| formula | space group | method | remark | ΔH<sub>mix</sub> relative to CuI (F-43m) and CuBr (F-43m) [meV atom⁻¹] |
|---|---|---|---|---|
| Cu4I3Br | P-43m | PBEsol+U | doubtful: it includes the strain energy of another functional's geometry | 6.892 |